DFT results

monoclinic PdBaSeS [P2_1/m, No. 11] by PET-OMat-S+D3(BJ) (machine-learned potential) -> formation energy -1.2 eV per atom
hexagonal SnZnY [P6_3/mmc, No. 194], In(Sn) defect, 1 in 12 by r²SCAN+SOC -> density of states within about 0.4 eV of the Fermi level 0.158 states/eV per atom
tetragonal FeAgAsO4 [I-4, No. 82] by PBEsol -> volume 14 Å³ per atom
monoclinic KHO [P2_1/c, No. 14], (010) facet, 3.9 Å film by HSE06 -> computed smallest direct gap 4.315 eV
In6TeSe3S4 [P1] by r2SCAN -> computed band gap 0.0 eV
cubic Pb2SiGeO6 [Fm-3m, No. 225] by HSE06 -> hole mass (harmonic mean over directions) 0.491 m_e, energy of mixing from PbSiO3 and PbGeO3 in the Pm-3m structure -6.912 meV/atom
tetragonal AgSr8 [I4/mmm, No. 139], (001) facet, 8.8 Å film by HSE06 (remark: doubtful: the k-mesh, or the interpolation on it, may be too coarse) -> work function 2.6 eV
monoclinic ZnNa2PH [P2_1/m, No. 11], (100) facet, 6.0 Å film by PBEsol -> electron affinity 1.3 eV
tetragonal VFr2OF5 [I4mm, No. 107], (100) facet, 6.3 Å film by HSE06 -> ionization energy 8.7 eV
B2 AlPd, Fe(Pd) defect, 1 in 16 by LDA (remark: doubtful: it includes the strain energy of another functional's geometry) -> substitution energy 1.1 eV
orthorhombic HgBa2As2 [Cmc2_1, No. 36] by MACE-MPA-0 (machine-learned potential) -> bulk modulus 31 GPa
LaIrZn, (11-20) film, about 11 Å thick by PBEsol -> density of states within about 0.2 eV of the Fermi level 0.462 states/eV per atom